PBEsol, Reuss's bound at 300 K gives Mg2Pd5Hg2Cd (P4/mmm) a bulk modulus in the Reuss approximation at room temperature calculated with the PBEsol functional of 117.8 GPa.

DFT (r2SCAN) gives LaIr2Si2 (I4/mmm) a highest Γ-point phonon frequency without LO–TO splitting of 407 1/cm, a minimum optical vibrational frequency of 115 1/cm and an in-phase vibration frequency of La and its periodic replicas of 115 1/cm.

DFT (r2SCAN) gives Rb3KPd2O4 (C2) an average volume per atom of 17.5 Å3/atom.

DFT (r2SCAN) gives D019 Fe3Ge a current spin polarization of 67 %, a minimum plasma energy ħω_p over all directions of 4.54 eV, a ħω_p (largest principal component) of 5.50 eV, a ρ × λ of 11.2 10⁻¹⁶ Ω m², a minimum ρλ over the transport axes of 8.9 10⁻¹⁶ Ω m² and a ρ_0λ along the worst transport axis of 12.9 10⁻¹⁶ Ω m².

r2SCAN+rVV10 with independent particles and HSE06's gap, at 589 nm gives CsAsO2 (Cc) (gap: HSE06, wavelength: 589, thickness: 500) a refractive index at 589 nm (for photon energies below the direct gap) of 1.85 and a birefringence Δn at 589 nm for a photon energy below the direct gap of 0.074.

DFT (r2SCAN) gives Hf3Ge2 (P4/mbm) a formation energy from the elements of -0.77 eV atom⁻¹.

DFT (r2SCAN) gives Sc5B6 (R-3m) a crystal density of 3.45 g/cm³, an atomization energy per atom of 5.93 eV atom⁻¹ and an electronic DOS g(E_F) of 0.43 per eV per atom.

r2SCAN+rVV10 gives K2S (Pnma) a calculated Kane energy E_P of the lowest direct interband transition of 1.74 eV.